gas-phase dissociative electron attachment e⁻ + RuH(iPr-amd)(CO)2 → Ru(iPr-amd)(CO)2⁻ + H, iPr-amd: N,N'-diisopropylacetamidinato
functional: PBE0-D3(BJ)//ωB97X-D3(BJ)
remark: not checked against measurements
thermochemical reaction threshold ΔE(0 K): 1.07 eV

aqueous cleavage of the Si-O bond of Si(CH3)2-O in the ring Si(CH3)2O(SiH2O)3 (a cluster model of a low-k organosilicate) by water (helped by H3PO4), 3 extra explicit H2O, [etchant] = 1 M, direct route, no adduct
functional: LC-ωPBE-D3(BJ)/SMD//B3LYP-D4
remark: this method missed its lab check; the change with temperature is unreliable
per-bond log10 TST rate (rate in s⁻¹) for 1 M etchant at T = 80 °C: -3.4
per-bond log10 TST rate (rate in s⁻¹) for 1 M etchant at T = 160 °C: -2.2

wurtzite GaN (P63mc), Mg on Ga's site next to interstitial Be, charge +1, Cs symmetry, local vibrational mode: the 5th highest of 8, in a phonon gap
functional: r²SCAN
angle between the c axis and the displacement of the defect Be atom: 35 degrees

amorphous In-Zn-O with In:Zn = 1:3, Zn atom (bonded to 5 O at 1.94 to 2.43 Å), pristine structure from quench run 7
functional: LAK on r2SCAN geometries
remark: such values missed their lab check; a learned potential made the glass
⁶⁷Zn quadrupole coupling constant (C_Q): 27.8 MHz

p(2×2)-O/Ir(111) (0.25 ML, fcc hollow), F atom (bonded to C; one of 6 alike) of intact adsorbed hexafluoroacetylacetone (enol), surface coverage 0.98 nm⁻²
functional: RPBE ΔSCF on r2SCAN+rVV10 geometries
remark: not checked against measurements; a bond of the surface opens
core-level F 1s binding-energy shift (relative to F bonded to C in gaseous Hhfac, a mean over 6 such atoms, after adding the adsorbate-free surface's work function): -2.01 eV

aqueous Ti-O scission with OH⁻ as the etching species (Ti(OH)₃-OTi(OH)₃ cluster for TiO₂), hydrolysis route, +1 explicit H2O, 1 M etchant
functional: LC-ωPBE-D3(BJ)/SMD//B3LYP-D4
remark: this method missed its lab check; includes the metal's uptake of water; the metal may hold too few waters; with so few waters the separated reactants lie too high, so the etchant seems too reactive; forms with a further bridge, which can be much lower, were left out
free energy of the pre-reaction complex with respect to the isolated reactants at 25 °C: -62.6 kJ/mol
free energy barrier to Ti–O bond breaking measured from the isolated reactants at 25 °C: -32.5 kJ/mol
free energy of the product complex with respect to the isolated reactants at 25 °C: -43.4 kJ/mol

Cl₂-mediated oxidation of the Si-Si bond of SiH₃-SiH₃ (cluster model for Si) in water, one-step oxidation pathway at c_etchant = 1 M, model with 3 additional explicit H₂O
functional: ωB97M-V/C-PCM//B3LYP-D4
remark: this method missed its lab check; the change with temperature is unreliable
per-bond log10 TST rate (rate in s⁻¹) for 1 M etchant at T = 80 °C: -3.4

w-AlN, Mg-Zn pair (Mg_Al–Zn_Al), charge +1, spin 3/2, about C1 symmetry, nucleus: Zn with 4 N at 1.92 to 2.07 Å, part of the defect, 4.92 Å from the atom with the most spin
functional: PBEsol on HSE06 geometries
remark: the ground state is unsure; the isotropic part lacks core polarization
⁶⁷Zn isotropic hyperfine interaction A_iso: -16.9 MHz
b(⁶⁷Zn) (hyperfine convention A∥ = a + 2b): -0.78 MHz

H-containing amorphous SiBCN (8 at.% H, simulated as Si₂₈B₂₄N₅₄C₈H₁₀), reaction Si-N + HBr → Si-Br + H-N of one molecule with one Si-N bond, one bond picked for low TS energy, r = 1.78 Å, attacked Si coordination: 3 N + 1 C, leaving N coordination: 3 Si (107°, 119° to the bond)
functional: PBE0-D3(BJ) on r2SCAN+rVV10 geometries
remark: the glass is a bond-switching model; this glass's gap and easiest reactions may be those of defects
theoretical band gap at Γ of the host cell before the molecule is added: 4.09 eV

wurtzite-structured ZnO(0001) thin film with zirconium (0001) top and bottom electrodes shorted together, thickness 8 cation planes, hcp Zr electrodes strained to the film's lattice, monodomain
functional: LDA on r2SCAN+rVV10 geometries
remark: the same calculation in r2SCAN+rVV10 missed its lab check; an interface reacted; sensitive to the k-mesh; a band edge is near the Fermi level in r2SCAN+rVV10, so carriers may spill into the film; includes any change in the interface's bonding
n-type Schottky barrier for P away from the electrode relative to P toward it: 0.02 eV

Zr substitution at Mo paired with a neighbouring H adatom, free-standing 2D 2H-MoSe₂
functional: HSE06
remark: the same atoms are lower as another defect; such sites, shapes and spins missed their lab check
d_min(Zr–H) in charge state +1: 2.09 angstrom
net Bader charge of Zr in the +1 charge state: 1.79 e
d_min(H–Se) in charge state +1: 1.56 angstrom
net Bader charge of H in the +1 charge state: -0.09 e
M_tot (spin only, q = 0): 1 μB
d_min(Zr–H) in charge state 0: 2.07 angstrom

amorphous Ga-Zn-O with Ga:Zn = 5:1, O atom (bonded to 2 Ga and 2 Zn; 2.78 Å from the defect) at an O vacancy with one H 2.9 Å away (charge -1; as H on metal; the missing O was bonded to 3 Ga; the metals nearest to the vacant site are Ga at 1.6 Å, Ga at 1.6 Å, Ga at 2.1 Å, Ga at 3.4 Å and Ga at 3.4 Å)
functional: r²SCAN
remark: such values missed their lab check; a learned potential made the glass; metals trap two of the electrons
nuclear quadrupole coupling constant C_Q of ¹⁷O: -1.71 MHz
electric field gradient asymmetry parameter: 0.72

GaInO₄Zn (#10), Hf-Zn pair (Hf_In–Zn_Ga), Ga and Zn ordered in rows, charge +1, spin 1/2, on the In site with 6 O at a mean 2.19 Å, about Cs symmetry, nucleus: Zn with 4 O at 1.96 to 1.99 Å, part of the defect, 2.64 Å from the atom with the most spin
functional: PBEsol on HSE06 geometries
remark: not a gapped ground state in this method; the isotropic part lacks core polarization
⁶⁷Zn isotropic hyperfine interaction A_iso: -7.25 MHz
b(⁶⁷Zn) (hyperfine convention A∥ = a + 2b): 2.24 MHz

amorphous Ga-Zn-O with Ga:Zn = 1:1, Zn atom (bonded to 5 O; 2.96 Å from the defect) at interstitial H (charge -1; as a hydroxyl; nearest metals Zn at 2.4 Å, Zn at 2.5 Å, Ga at 2.6 Å, Ga at 2.8 Å and Zn at 3.0 Å)
functional: LAK on r2SCAN geometries
remark: such values missed their lab check; a learned potential made the glass; metals trap two of the electrons; includes a lasting rearrangement of the glass; the sign means little, as η is near 1
⁶⁷Zn quadrupole coupling constant (C_Q): -17.6 MHz

[La(NH₂OH)(OH)(H₂O)₆]2+ (solvent: water), square antiprismatic, singlet, ligand bound by 1 amine N, protonated at O on N; ligand, in any protonation state: hydroxylamine
functional: ωB97M-V/SMD//B3LYP-D4 with no outer waters
HOMO energy: -10.019 eV
LUMO eigenvalue (state may have diffuse character): 0.284 eV
continuum-model energy of solvation: -966.3 kJ/mol
dipole moment relative to the centre of mass: 11.04 D

substitutionally Ce-doped Zn₂SnO₄ (P₄₁₂₂) (12.5% of Zn sites, 3.1×10²¹ cm⁻³), ordered neutral dopants, site CN = 4 (O neighbors), undoped-host lattice (r2SCAN), w/o SOC
functional: HSE06 on r2SCAN geometries
remark: not checked against measurements
Fermi level relative to the conduction band minimum of the undoped host at the same electron concentration with a jellium background: 2.056 eV

amorphous GaF3, reaction Ga(NH3)2* + 3 F* → Ga vacancy + GaF3(NH3)2(g) at a top Ga atom (originally bonded to 5 F), 1.39 nm² cell
functional: HSE06-D3(BJ)//r2SCAN+rVV10
remark: not checked against measurements; one site of one small amorphous model
desorption energy of the volatile etch product: 3.39 eV

Al7BN8 (Cm), Re on B's site, an ordered alloy
functional: HSE06
remark: spin-orbit coupling matters here, and is left out; less sure for a partly filled d or f shell; the host's gap may be too narrow
(2+/3+) CTL above the VBM: 0.42 eV
(2+/3+) CTL below the CBM: 4.63 eV
(+/2+) CTL above the VBM: 2.02 eV
(+/2+) CTL below the CBM: 3.02 eV
(0/+) CTL above the VBM: 2.87 eV
(0/+) CTL below the CBM: 2.18 eV

CV (#225), stretched along [111], otherwise unconstrained
functional: r²SCAN
remark: run without spin, though a magnetic state lies lower at the highest stress
ρv² of the slowest elastic wave at 5% elongation: 179.7 GPa
ρv² of the slowest elastic wave at 7.5% elongation: 155.1 GPa

Pt diffusion along the coincidence interface of Ru(0001) with Ti-terminated TiN(111), matched at 16:13 surface cells, rotated by 13.9°, TiN strained by 0.3% and 0.3%
functional: r²SCAN
remark: this method missed its lab check; an idealized interface
migration energy of the substitutional platinum–ruthenium vacancy complex along [2-1-10]: 2.43 eV
migration energy of the substitutional platinum–ruthenium vacancy complex along [01-10]: 2.43 eV

first transition state for Ga–As bond cleavage in Ga(OH)₂(H₂O)-AsH₂ (GaAs cluster model) by HF in water, no further explicit waters, etchant at 1 mol/L, a path on which the metal first binds the new group; at this point: Ga-F forms, Ga-O breaks and H transfer
functional: B3LYP-D4/C-PCM
Ga-As bond distance (bond to the leaving group): 2.416 angstrom
magnitude of the imaginary vibrational frequency: 165 1/cm
r(Ga–F, forming): 2.517 angstrom
attack angle relative to the bond to the leaving group: 93 degrees

gaseous SiCl3(NHtBu), name: (tert-butylamino)trichlorosilane
functional: G0W0@ωB97X-D3(BJ)//ωB97X-D3(BJ)
binding energy of occupied level 7 counted down from the HOMO, degenerate levels counted once: 12.6 eV
binding energy of occupied level 8 counted down from the HOMO, degenerate levels counted once: 13.6 eV
binding energy of occupied level 9 counted down from the HOMO, degenerate levels counted once: 13.9 eV
binding energy of occupied level 10 counted down from the HOMO, degenerate levels counted once: 14.2 eV
binding energy of occupied level 11 counted down from the HOMO, degenerate levels counted once: 14.5 eV
binding energy of occupied level 12 counted down from the HOMO, degenerate levels counted once: 15.0 eV

H-passivated Ge(001)-(2×1), reaction AsH3(g) + H* → AsH2* + H2(g) (exchange with a surface group; the two bonds swap partners) at a surface Ge atom, slab model with a 2.56 nm² lateral cell
functional: transition-state theory on ωB97M-V//r2SCAN+rVV10 with a CCSD(T) cluster correction
remark: not checked against measurements
log10 r (r in s⁻¹ per free site), from the gas phase at 1 Torr and 300 °C: -14.8
log10 r (r in s⁻¹ per free site), from the gas phase at 1 Torr and 400 °C: -12.1
log10 r (r in s⁻¹ per free site), from the gas phase at 1 Torr and 500 °C: -10.1
log10 k_ads→TS (k in s⁻¹) at 300 °C: -7.2
log10 k_ads→TS (k in s⁻¹) at 400 °C: -4.3
log10 k_ads→TS (k in s⁻¹) at 500 °C: -2.2

HCN* dissociation to CH* + N* over Si-precovered, Si-terminated TaSi₂(10-12) (7.9 adatoms/nm²), slab area 1.53 × 10⁻¹⁴ cm² per cell
functional: optB88-vdW//rev-vdW-DF2
remark: the same calculation in rev-vdW-DF2 missed its lab check on clean surfaces' barriers
E_a from the adsorbed reactant: 1.11 eV
apparent activation energy relative to the gas-phase reactant: -0.36 eV
TS energy shift, covered minus clean surface, gas-referenced: 0.84 eV

ligand-exchange reaction (COD)Ru(CH₂CHCH₂)₂ + SiH₂Cl₂ → (COD)Ru(CH₂CHCH₂)Cl + SiH₂ClCH₂CHCH₂ in the gas phase, cod: 1,5-cyclooctadiene
functional: ωB97M-V//ωB97X-D3(BJ)
remark: not checked against measurements; part of the path wasn't followed, so the barrier may be higher
enthalpy of activation at 298 K (singlet pathway, from separated reactants): 135.2 kJ/mol

NV₂ (#162), vacancy-mediated migration of Mn, occupying the V lattice site, associated with a missing V atom
functional: PBEsol on r2SCAN geometries
remark: not checked against measurements; activation energies built on it missed their lab check
migration energy in the (001) plane: 2.37 eV
upper limit on the migration energy for diffusion in all three dimensions: 2.70 eV
peak energy of the highest impurity–vacancy exchange step, measured from the most strongly bound impurity–vacancy pair: 2.26 eV

clean (0001) surface of titanium, surface Ti atom (bonded to 9 Ti, and to N of the adsorbate; level with the adsorbate-free surface's top heavy atom) beside the adsorbed product of the step N2H4 → NHNH2* + H* (N2H4 dissociates at a bond to H), surface coverage 0.84 nm⁻²
functional: r2SCAN ΔSCF on r2SCAN+rVV10 geometries
remark: its lab check passed, but had no case like this; the product may have lower forms
BE(Ti 2p3/2) relative to the Fermi edge with single-line experimental calibration: 453.77 eV
ΔE_B(Ti 2p3/2) relative to the substrate line: 0.04 eV
Ti 2p3/2 initial-state shift vs. the substrate line: 0.16 eV
relaxation contribution to the Ti 2p3/2 chemical shift with respect to the substrate peak: -0.12 eV

hydroxylated α-Al₂O₃(0001), with 15.3 bridging OH per nm², reaction O-H* + (O)2Ta(NMe2)3* → (O)3Ta(NMe2)2* + HNMe2 (later ligand exchange; following O-H* + Ta(NMe2)5 → O-Ta(NMe2)4* + HNMe2 and then O-H* + O-Ta(NMe2)4* → (O)2Ta(NMe2)3* + HNMe2; the grafted Ta is bonded to two O and one OH of the surface), simulation box cross-sectional area: 1.37 nm2
functional: RPBE//r2SCAN+rVV10
remark: r2SCAN+rVV10 missed its lab check on barriers; the path ends above the lowest product, and the step's own rise may be far lower
overall barrier for reaction and desorption, taken as the largest uphill energy difference from any earlier to any later state: 0.56 eV

Al₃Nb (#139), vacancy-mediated migration of K, replacing aluminum, with an aluminum-site vacancy as its partner
functional: RPBE on r2SCAN geometries
remark: the same calculation in r2SCAN missed its lab check; an upper bound
Q at fixed vacancy concentration: 1.48 eV

CH₃CH(CH₃)OH* dissociation to CH₃C(CH₃)OH* and H* on the Ru(0001) surface at a Cp precoverage of 1.9 nm⁻², slab area 1.59 × 10⁻¹⁴ cm² per cell
functional: RPBE//rev-vdW-DF2
remark: the clean surface's cell may differ in width
TS energy shift, covered minus clean surface, gas-referenced: 0.47 eV

La₂O₃ (0001) (hexagonal, hydroxylated, 10.0 OH/nm²), reaction OH* + N2H4 → NHNH2* + H2O (surface group's replacement), slab model with a 1.20 nm² lateral cell
functional: transition-state theory on rev-vdW-DF2//r2SCAN+rVV10
remark: not checked against measurements; the barrier may be largely the molecule's release from another site; the products lie above the transition state; the saddle may be that of another motion
log10 r (r in s⁻¹ per free site), from the gas phase at 1 Torr and 100 °C: -3.6
log10 r (r in s⁻¹ per free site), from the gas phase at 1 Torr and 200 °C: -2.6
log10 r (r in s⁻¹ per free site), from the gas phase at 1 Torr and 300 °C: -2.0
log10 r (r in s⁻¹ per free site), from the gas phase at 1 Torr and 400 °C: -1.5
log10 k_ads→TS (k in s⁻¹) at 100 °C: -1.4
log10 k_ads→TS (k in s⁻¹) at 200 °C: 1.5

amorphous indium gallium zinc oxide with an atomic ratio of In:Ga:Zn = 2:3:1, O atom (bonded to 2 In and 2 Ga; to 1 In and 2 Ga without the defect; 3.63 Å from the defect) at interstitial H (charge -1; as a hydroxyl; nearest metals In at 2.3 Å, Ga at 2.5 Å, Ga at 2.6 Å, Ga at 2.7 Å and Zn at 3.0 Å)
functional: LAK on r2SCAN geometries
remark: such values missed their lab check; a learned potential made the glass; metals trap two of the electrons, and in HSE06 such forms are almost never as stable as charge +1; includes a lasting rearrangement of the glass
nuclear quadrupole coupling constant C_Q of ¹⁷O: 2.52 MHz